First-principles data

compound & space group & method & remark & magnetic moment per atom [μB per atom] \\
\hline
Au$_3$NbTe$_4$ & P$\bar{3}$m1 & r2SCAN+rVV10 & the magnetic order is undecided & 0.00 \\